First-principles data

Q: What does r2SCAN+rVV10 give for MnCuZn6 (P4/mmm)?
A: The electronic density of states near the Fermi level (within about 0.2 eV) is 0.267 states/eV per atom, the spin polarization near the Fermi level is -24.38 % and the largest on-site spin moment is 3.613 μ_B.

Q: What does LDA give for ordered Ge0.2Si0.8C (Cm)?
A: The electronic density of states near the Fermi level (within about 0.2 eV) is 0.122 states/eV per atom.

Task: estimate the r2SCAN result for SnZnTi2 (I-4m2).
Answer: electronic density of states near the Fermi level (within about 0.2 eV) 0.637 states/eV per atom, average band velocity magnitude at EF 2.167 10⁵ m/s, direction-averaged Drude plasma frequency 2.214 eV, ωp (basal plane) 2.150 eV, unscreened plasma frequency along c 2.337 eV and direction-averaged ρλ 25.66 10⁻¹⁶ Ω m²

Q: What does LDA give for Mg3Sc4Al (P4/mmm)?
A: The electronic density of states near the Fermi level (within about 0.2 eV) is 0.972 states/eV per atom.

Task: estimate the BEEF-vdW result for CaScAu2Ga2 (P-3m1).
Answer: electronic density of states near the Fermi level (within about 0.2 eV) 0.437 states/eV per atom

Task: estimate the LDA result for VCdAg2Te4 (I-42m) (-1.5% uniaxial strain parallel to [001]).
Answer: electronic density of states near the Fermi level (within about 0.2 eV) 0.412 states/eV per atom, spin polarization near the Fermi level 96.89 % and largest on-site spin moment 1.151 μ_B

Q: What does optB86b-vdW give for Al3Zn2NiY3 (P-62m)?
A: The electronic density of states near the Fermi level (within about 0.2 eV) is 0.685 states/eV per atom.

Task: estimate the HSEsol result for MoTi4 (I4/m).
Answer: electronic density of states near the Fermi level (within about 0.2 eV) 1.117 states/eV per atom

Q: What does HSE06 give for AlCoLa (C2/m)?
A: The electronic density of states near the Fermi level (within about 0.2 eV) is 0.376 states/eV per atom.

Q: What does PBEsol give for rutile VO2?
A: The electronic density of states near the Fermi level (within about 0.2 eV) is 0.507 states/eV per atom, the spin polarization near the Fermi level is 82.70 % and the largest on-site spin moment is 0.801 μ_B.

Q: What does vdW-DF2 give for ordered W0.2Mo0.8 (C2/m)?
A: The electronic density of states near the Fermi level (within about 0.2 eV) is 0.682 states/eV per atom.

Task: estimate the r2SCAN result for Sn2AuPd2 (P3m1).
Answer: electronic density of states near the Fermi level (within about 0.2 eV) 0.333 states/eV per atom, direction-averaged Drude plasma frequency 5.091 eV, ωp (basal plane) 5.546 eV, unscreened plasma frequency along c 4.031 eV, direction-averaged ρλ 16.33 10⁻¹⁶ Ω m² and in-plane ρλ product 14.27 10⁻¹⁶ Ω m²